Calculated properties

Compound; Symmetry; System; Theory; Remark; Result
single F atom on freestanding graphene with a pore formed by removing one C₆ ring and replacing the 6 edge atoms with N; -; transition-state structure for through-plane transport; r2SCAN+rVV10; -; "deformation energy of the sheet 0.01 eV; net spin moment 1 μB"
InGaZnO4; P2/m; Al on Ga's site next to interstitial O, with its cations ordered, net spin 1 μB at charge +1 and 0 μB at charge 0; DD-r2SCAN; "from an extrapolated curve; such values missed their lab check"; "relaxation energy (charge +1, from the geometry of charge 0) 1.34 eV; Huang Rhys factor (charge +1, from the geometry of charge 0) 37"